First-principles data

* bare (110)-oriented molybdenum surface, surface Mo atom (bonded to 10 Mo, and to O and C of the adsorbate; 0.1 Å above the adsorbate-free surface's top heavy atom; one of 3 alike) beside intact adsorbed W(CO)6, coverage = 0.89/nm2: r2SCAN on r2SCAN+rVV10 geometries (remark: partly dissociated, with a bond stretched by over 18%) ground-state Bader charge of Mo 0.32 e, final-state Bader charge of Mo, including the core-hole charge -0.12 e, highest minus lowest initial-state Mo 3d5/2 core-level shift (CLS) among like atoms 0.09 eV
* single Ag-for-Rh substitution in the uppermost atomic plane of Rh(100): rev-vdW-DF2 vertical position of Ag above the clean surface's outermost atoms 0.36 angstrom, deviation of the silver atom from the regular lattice position 0.36 angstrom, shortest d(Ag–Rh) 2.78 angstrom, atoms-in-molecules (AIM) charge of silver 0.03 e, maximum displacement of the host atoms 0.06 angstrom